HSE06 on r²SCAN+rVV10 geometries run on free-standing (100) slab of antipolar orthorhombic (Pbca) HfO2 with 6 cation layers, indexed on a 10.0 × 5.2 × 5.0 Å cell, with 1 × (O replaced by NH) on each face per 26 Å² cell (remark: this method missed its lab check; sensitive to the arrangement of H; the k-mesh can miss a band edge) finished: ionisation potential from the bulk valence band maximum averaged over the two faces = 7.87 eV
transition-state theory on rev-vdW-DF2//r²SCAN+rVV10 run on methylated a-SiO2 representing SiOCH, with surface densities of 2.8 nm⁻² for Si-CH3 and 1.4 nm⁻² for OH, dicarbonyl(cyclopentadienyl)(ethyl)ruthenium adsorbed on a full inhibitor layer of bis(dimethylamino)dimethylsilane (bound by SiMe2(NMe2)2 + H* → SiC4H12N* + C2H7N; 0.7 per nm²), 1.45 nm² cell, gas at 10 Pa (remark: not checked against measurements; one patch of a glass that a learned potential made; the slab may have a lower form; with estimated vibrations) finished: lg θ_eq for molecular adsorption at 250 °C, with no reactions considered = -9.2
r²SCAN+rVV10 run on a-SiCN:H (21 at.% H, Si46N32C26H28), one He atom, at one cell's bottleneck, in a ring of 10 Si, 6 C and 4 N atoms, centred 1.73 Å from the nearest atom of the undisturbed glass, closest contact He to H 1.93 Å, at the transition state (remark: the glass is a bond-switching model) finished: Bader charge on He = -0.02 e, maximum host-atom displacement = 0.23 Å, distortion energy of the glass matrix = 0.04 eV
r²SCAN+SOC run on Ag2CaGe2 in I4/mmm, tetragonal (remark: not checked against measurements) finished: ρλ along the a axis at constant λ = 18.6 ×10⁻¹⁶ Ω m², product of bulk resistivity and electron mean free path for current along c, with constant mean free path = 11.8 ×10⁻¹⁶ Ω m², orientation-averaged ρ₀λ figure of merit in the constant-mean-free-path approximation = 15.6 ×10⁻¹⁶ Ω m²
HSE run on 2H-MoSe2 in P6_3/mmc, hexagonal, substitutional hafnium impurity at the molybdenum site finished: shortest Hf–Se bond length, q = 0 = 2.59 Å, magnitude of the Hf displacement from its lattice site for defect charge 0 = 0.02 Å, shortest Hf–Se bond length, q = -1 = 2.60 Å, magnitude of the Hf displacement from its lattice site for defect charge -1 = 0.04 Å, shortest Hf–Se bond length, q = -2 = 2.60 Å, magnitude of the Hf displacement from its lattice site for defect charge -2 = 0.00 Å
r²SCAN run on the (32-51) twin boundary in WC-type TaN finished: nearest-neighbor N-N distance (shortest) = 2.59 Å, d_min(N-Ta) = 2.00 Å, nearest-neighbor Ta-Ta distance (shortest) = 2.71 Å
rev-vdW-DF2 run on the reaction SiOCH(CH2N(CH3)2)(CH3)* → dmap* + Si* on Cu(111), dmap: 1-dimethylamino-2-propoxide finished: O–Si distance in the transition state, breaking bond = 2.56 Å, ν_imag of the transition state (magnitude, slab frozen) = 108 cm^-1, net QTAIM charge on the adsorbate in the transition state = -0.20 e, ΔZPE‡ (forward) = -0.04 eV
GGA-PBEsol run on H/Si(001)-(2×1) (fully covered apart from the reacting sites), band of the Ge-Si stretch of SiH3 bonded to Ge (mixed with the motion of the slab's own bonds; one mode per cell) at the reacting site after the step SiH4(g) → SiH3* + H* (at the two atoms of one dimer (bare Si and bare Ge)), 2.4 nm² cell (remark: the product may have lower forms) finished: mean length of the bonds involved in the stretch = 2.374 Å
optB88-vdW//rev-vdW-DF2 run on the reaction Ru(cymene)(chd)* → Ru(cyclo[C(C(CH3)2)CHCHC(CH3)CHCH])(chd)* + H* on Ru(0001) precovered with 10.1 H per nm², 1.59 nm² cell, chd: 1,3-cyclohexadiene, cymene: p-cymene (remark: the same calculation in rev-vdW-DF2 missed its lab check on clean surfaces' barriers; the search may have missed a lower arrangement of the layer; any barrier to entering the layer is left out) finished: saddle-point energy with respect to the gaseous reactant = -0.98 eV
HSE06 (partly with r²SCAN force constants) + T-matrix and Boltzmann transport run on C in Fd-3m, cubic, cadmium at a substitutional site, charge +1, 3 unpaired electrons, no free-carrier scattering, 1e20 defects/cm³ (remark: the same calculation in r2SCAN missed its lab check on dopants that give free carriers; leaves out scattering by the defect's spin or reorientation; from a small supercell, whose images affect the defect strongly) finished: phonon thermal conductivity at 300 K with mean free paths limited to 20 nm by boundary scattering = 63.7 W/m·K, phonon thermal conductivity at 300 K with mean free paths limited to 100 nm by boundary scattering = 176 W/m·K, phonon thermal conductivity at 300 K with mean free paths limited to 1000 nm by boundary scattering = 342 W/m·K
r²SCAN with semicore states run on a-InGaZnO4 model prepared by cooling at 270 K/ps, Zn atom (bonded to 4 O at 1.95 to 2.02 Å), defect-free, quenched sample 7 (remark: such values missed their lab check; a learned potential made the glass) finished: ⁶⁷Zn quadrupolar coupling constant C_Q = 11.2 MHz
r²SCAN-D4//ωB97X-D3(BJ) run on gaseous Ru(PhEt), name: (ethylbenzene)ruthenium (remark: not checked against measurements) finished: ionisation energy (vertical) = 6.16 eV, adiabatic ionisation energy = 6.11 eV, E(neutral) − E(anion) with both at the neutral equilibrium geometry = 0.61 eV, adiabatic electron affinity = 0.66 eV, vertical detachment energy (VDE) of the anion = 0.62 eV
CCSD(T)//PBE0-D3(BJ) run on gas-phase reaction AlMe2(OiPr) + NH3 → AlMe(NH2)(OiPr) + CH4 (remark: not checked against measurements; the barrier from the reactants' complex may be much higher) finished: one-step barrier height in enthalpy at 298 K with respect to the free reactants = 29.5 kJ mol⁻¹
HSE06 on r²SCAN+rVV10 geometries run on gallium and niobium co-doped ZrO2, antipolar orthorhombic phase (Pbca), at 3.12% and 3.12% of cation sites, respectively, stress-free, one quasi-random Zr30GaNbO64 cell (remark: not checked against measurements) finished: calculated bandgap energy (counting any defect levels) = 4.71 eV
ωB97M-V with measured sublimation enthalpies run on reaction 1/2 Al(CH3)3(g) + 1/2 [RhCl3]2(g) → Rh(s) + 1/2 AlCl3(g) + 3/2 CH3Cl(g) (remark: this method missed its lab check) finished: enthalpy change of the reaction at 298 K = -3.67 eV
PBEsol on HSE06 geometries run on wurtzite GaN in P6_3mc, hexagonal, complex formed by a substitutional boron impurity at the gallium site and a substitutional boron impurity at the gallium site, charge +1, spin 1/2, about C1 symmetry, nucleus: B with 3 N at 1.52 to 1.53 Å, part of the defect, 2.92 Å from the atom with the most spin finished: isotropic ¹¹B hyperfine coupling constant = 0.43 MHz, ¹¹B anisotropic hyperfine constant b (A∥ = a + 2b) = 0.57 MHz, e²qQ/h for ¹¹B = 3.34 MHz, ∫(ρ↑ − ρ↓) dV over the atom's Voronoi cell = 0.002 electrons